Simulation summary

compound	space group	theory	computed band gap [eV]
Heusler Cu2HfAl	Fm-3m	r2SCAN	0.00
SiSb	C2/m	HSE06	1.00